Simulation summary

Q: What does r2SCAN+rVV10 give for the Ba₂In₅P₅(0 0 1) surface (space group No. 62) (P termination above In)?
A: The average surface stress (f_xx + f_yy)/2 (positive in tension) is 0.2 N/m.

Task: estimate the r2SCAN result for the Ti₆Mn₅Si(0 1 1) surface (space group No. 59) (Si termination above 2 Ti).
Answer: average surface stress (f_xx + f_yy)/2 (positive in tension) 0.0 N/m

Q: What does r2SCAN give for the CuScAs₂O₇(0 0 1) surface (space group No. 5) (a half-occupied layer of O termination above As)?
A: The average surface stress (f_xx + f_yy)/2 (positive in tension) is 1.1 N/m.

Task: estimate the r2SCAN result for the Sc₅SiSe₅(0 1 0) surface (space group No. 12) (Sc₅SiSe₅ termination above Sc₅SiSe₅).
Answer: average surface stress (f_xx + f_yy)/2 (positive in tension) 1.3 N/m

Q: What does r2SCAN give for the (110) surface of MgHf2Pt2 (space group P4/mbm) (ending in half a plane of Mg over Hf)?
A: The average surface stress (f_xx + f_yy)/2 (positive in tension) is 0.8 N/m.

Q: What does r2SCAN give for the (112) surface of CaSi2 (space group I41/amd) (ending in Si over Ca)?
A: The average surface stress (f_xx + f_yy)/2 (positive in tension) is 1.4 N/m.

Q: What does r2SCAN give for the Ta₃Si₂(1 1 0) surface (space group No. 127) (a half-occupied layer of Ta₂Si₂ termination above Si)?
A: The average surface stress (f_xx + f_yy)/2 (positive in tension) is 2.9 N/m.

Task: estimate the r2SCAN result for the KV₄O₁₀(0 1 1) surface (space group No. 63) (V termination above 2 O, O, 3 O, 2 V, KO, O, V, O, O, O, O, V, O, KO, 2 V, 3 O, O, 2 O, V, V, 2 O, O and 3 O).
Answer: average surface stress (f_xx + f_yy)/2 (positive in tension) 0.4 N/m

Task: estimate the r2SCAN+rVV10 result for the Ba₂GeTe₂S₂(0 0 1) surface (space group No. 11) (Ba termination above Te and 2 S).
Answer: average surface stress (f_xx + f_yy)/2 (positive in tension) 0.2 N/m

Task: estimate the r2SCAN result for the (110) surface of ScFe2 (space group Fd-3m) (ending in half a plane of Fe over ScFe).
Answer: average surface stress (f_xx + f_yy)/2 (positive in tension) 0.6 N/m

Q: What does r2SCAN give for the Ti₃AuH₃(1 0 0) surface (space group No. 223) (a half-occupied layer of TiH termination above Ti₂AuH₂)?
A: The average surface stress (f_xx + f_yy)/2 (positive in tension) is 1.5 N/m.

Q: What does r2SCAN give for the VAuGa(1 0 0) surface (space group No. 129) (a half-occupied layer of VAuGa termination above VAuGa)?
A: The average surface stress (f_xx + f_yy)/2 (positive in tension) is 1.1 N/m.